Calculated properties

The Mn_{Mg} defect in rock-salt MgO (net spin 4 μB at charge +1 and 5 μB at charge 0) was studied in hybrid DFT (HSE06) (remark: from an extrapolated curve; such barriers missed their lab check, and real ones can be far lower), where its classical hole capture barrier at charge 0 from the configuration coordinate diagram equals 0.21 eV.
Within ωB97M-V/SMD//B3LYP-D4, Si(OH)3-Si(OH)3 + F⁻ in water, Si-Si bond cleavage (cluster model of silicon) (3 further explicit waters, etchant at 1 mol/L, associative path) (remark: this method missed its lab check) is found to have an electronic energy of the exit-channel complex relative to the separated-reactant asymptote of -202.5 kJ mol⁻¹.
An O atom (bonded to 4 Zn at 1.93 to 2.00 Å) in amorphous Ga-Zn oxide (Ga:Zn = 1:5) (defect-free, quenched sample 5) was studied in HSE06 on r2SCAN geometries (remark: such values missed their lab check; a learned potential made the glass), where its ¹⁷O quadrupolar coupling constant C_Q equals -1.87 MHz.
Sn on Hf's site next to interstitial H in monoclinic HfO2 [P21/c] (net spin 1 μB at charge 0 and 0 μB at charge -1, in a metastable form at charge -1) was studied in DD-r2SCAN (remark: one charge is never the lowest (negative U); such values missed their lab check), where its vertical transition energy for radiative electron capture, initial charge state 0 equals 0.78 eV and its optical ionization energy (vertical) for electron detrapping from charge -1 equals 3.24 eV.
The La_{Al}-Si_{Al} associate in α-Al2O3 (charge 0, spin 1/2, about C1 symmetry, nucleus: Si with 3 O at 1.69 to 1.72 Å, part of the defect and with the most spin) was studied in PBEsol on HSE06 geometries (remark: this charge is never the stable one; the isotropic part lacks core polarization), where its Si-29 contact hyperfine constant equals -1973 MHz and its ²⁹Si dipolar hyperfine coupling T (A∥ = a_iso + 2T) equals -42.3 MHz.
NH3-induced Ti–N bond rupture in the oxidized titanium nitride surface model Ti(OH)3-NHTi(OH)3 under aqueous conditions (3 further explicit waters, etchant at 1 mol/L, a path on which the metal first binds the new group) was studied in ωB97M-V/SMD//B3LYP-D4 (remark: this method missed its lab check; the change with temperature is unreliable; the metal has fewer neighbors than in many solids, so may react far more easily than its film; the metal may hold too few waters; ωB97M-V's barriers on metals are below measured ones; forms with a further bridge, which can be much lower, were left out), where its Gibbs free energy barrier at 80 °C (largest rise from the reactants or any preceding minimum) equals 24.9 kJ mol⁻¹ and its log10 of the reaction rate per bond in 1/s from the Eyring equation at 80 °C with 1 M etchant equals 9.2.
SiH2OCH(CH3)2(ads) → SiHOCH(CH3)2(ads) + H(ads) on C54-TiSi2(131) (Si/Ti termination, a < b < c) was studied in RPBE//rev-vdW-DF2, where its energy barrier for the surface reaction from the adsorbed initial state equals 0.75 eV.
the reaction Co(tmeda)Cl2* + B* → Co(tmeda)Cl* + BCl* on Co(0001) (tmeda: tetramethylethylenediamine) was studied in harmonic transition-state theory on optB88-vdW//rev-vdW-DF2 (remark: the same calculation in rev-vdW-DF2 missed its lab check on barriers; a bond is so stretched that an adsorbate may be little more than its pieces; the path may not begin at the reactant's pose; only an estimate, as no saddle converged; further bonds break past the saddle), where its log10 of the forward reaction rate per site in s⁻¹ at unit coverages and 200 °C equals 2.8, its log10 of the forward reaction rate per site in s⁻¹ at unit coverages and 300 °C equals 4.6 and its log10 of the forward reaction rate per site in s⁻¹ at unit coverages and 400 °C equals 5.9.
oxygen interstitial (O_i) in amorphous Ga-Zn oxide with Ga:Zn = 2:1 (at a site where it rests at charge 0 as a peroxide ion, with O bonded to Ga at 1.90 Å, and O bonded to Zn at 2.05 Å, Zn at 2.08 Å, Ga at 2.19 Å) was studied in hybrid DFT (HSE06) (remark: a learned potential made the glass; not checked against measurements, and a related check on crystals missed; a single hole may be bound too weakly; one site in one model; includes a lasting rearrangement of the glass), where its transition level ε(1-/0) measured down from the CBM equals 1.01 eV, its transition level ε(2-/1-) measured down from the CBM equals 1.55 eV, its transition level ε(1-/0) measured from the VBM equals 2.15 eV and its transition level ε(2-/1-) measured from the VBM equals 1.60 eV.
Within harmonic transition-state theory on optB88-vdW//rev-vdW-DF2, the reaction Ru(CH3)Cl(CO)3* → RuCl(CO)3* + CH3* on Al/Ru-terminated RuAl(110) (remark: the same calculation in rev-vdW-DF2 missed its lab check on barriers) is found to have a log10 k_fwd (s⁻¹) at 200 °C of 2.0, a log10 k_fwd (s⁻¹) at 300 °C of 3.9, a log10 k_fwd (s⁻¹) at 400 °C of 5.4 and a log10 of the backward rate constant in site⁻¹ s⁻¹ at 300 °C and unit coverages of 3.5.
Within DFT (r2SCAN), Sc- and Cl-doped o-Hf0.5Zr0.5O2 (Pca2₁), Sc on 6.25% of cation sites and Cl on 3.12% of anion sites (stress-free, one quasi-random Hf15Zr15Sc2O62Cl2 cell, uniform polarization reversal with the polar and spacer layers swapping roles) (remark: not checked against measurements) is found to have a switching barrier Eb of 57.9 meV per formula unit, an E_reversed − E_initial (dopants fixed in place) of 56.1 meV per formula unit and a half of the polarisation reversal 2P_s along the c-axis of 41.5 μC cm⁻².
A Si atom (in SiH2; bonded to 2 H, and to 2 O of the surface) of the adsorbed product of the step SiH3* → SiH2* + H* (earlier: SiH3(NiPr2) dissociates at its bond to NiPr2) on clean anatase TiO2(101) (coverage 0.86 per nm²) was studied in PBEsol ΔSCF on r2SCAN+rVV10 geometries (remark: its lab check passed, but had no case like this; the product may have lower forms), where its Si 2p3/2 core ionization energy (relative to the vacuum level of the surface with no adsorbate, calibrated using one experimental peak) equals 106.83 eV.
an isolated Ni atom adsorbed at the B-type ledge of Ir(111) (triangular microfacet geometry) was studied in transition-state theory on PBEsol with r2SCAN+rVV10's prefactor (remark: the same calculation in r2SCAN+rVV10 missed its lab check on barriers), where its hopping rate per path for step descent at 25 °C equals 140000 s⁻¹, its hopping rate per path for step descent at 100 °C equals 4.1e+06 s⁻¹, its hopping rate per path for step descent at 250 °C equals 2e+08 s⁻¹ and its hopping rate per path for step descent at 400 °C equals 1.7e+09 s⁻¹.
a SrZrO3/BaZrO3 superlattice (perovskite structure, (001) orientation) (1 and 1 cation planes in turn, stress-free, space group P21/m) was studied in r2SCAN+rVV10 (remark: not checked against measurements; its symmetry isn't settled), where its average distance from Sr to its bonded neighbors equals 2.773 Å, its shortest Sr–X bond (X = any bonded atom) equals 2.595 Å, its effective coordination number of Sr equals 9.2, its maximum Sr displacement from the ideal position equals 0.07 Å, its average distance from Ba to its bonded neighbors equals 2.888 Å and its shortest Ba–X bond (X = any bonded atom) equals 2.649 Å.
The Au_{i} defect in MgZnSe2 [P-4m2, no. 115] (an ordered alloy) was studied in r2SCAN+rVV10, where its nearest-neighbour Au–Se distance, charge state +1 equals 2.40 Å and its nearest-neighbour Au–Mg distance, charge state -1 equals 2.70 Å.
The As_{N}-P_{N} associate in α-GaN (charge +1, spin 1/2, about C1 symmetry, nucleus: Ga with 2 N at 1.87 Å, 1 P at 2.23 Å and 1 As at 2.30 Å, 2.3 Å from the atom with the most spin) was studied in r2SCAN on HSE06 geometries (remark: the isotropic part lacks core polarization; in a test radical the isotropic part was over 25% off the all-electron value), where its ⁶⁹Ga isotropic hyperfine coupling equals -35.7 MHz and its anisotropic part (A∥ − a_iso)/2 of the ⁶⁹Ga hyperfine interaction equals 25.6 MHz.